Calculated properties

| Compound | Symmetry | Case | Theory | Remark | Isotropic HFCC for ¹³C [MHz] | Anisotropic ¹³C HFC A_aniso (A∥ = A_iso + 2A_aniso) [MHz] |
|---|---|---|---|---|---|---|
| 4H-CSi | P6₃mc, No. 186 | Cr-on-Si substitution, 4H polytype, charge 0, spin 1, on the quasi-cubic site of Si, about C3v symmetry, nucleus: C with 4 Si at 1.89 to 1.90 Å, 3.11 Å from the atom with the most spin | r2SCAN on HSE06 geometries | in a test radical the isotropic part was over 25% off the all-electron value | -1.04 | 0.85 |